{"compound": "wurtzite GaN", "system": "Fe–S defect pair (Fe_Ga–S_N), charge 0, Cs symmetry, local vibrational mode: the 2nd highest of 3, in a phonon gap", "method": "r2SCAN meta-GGA", "kinetic energy distribution (KED) fraction for the S atom in the defect": 0.75, "fraction of the mode's kinetic energy on a Ga atom 2.23 Å from the defect's S atom": 0.12, "fraction of the mode's kinetic energy on a Ga atom 2.24 Å from the defect's S atom": 0.09, "polar angle θ of the displacement relative to c (defect S) [degrees]": 84}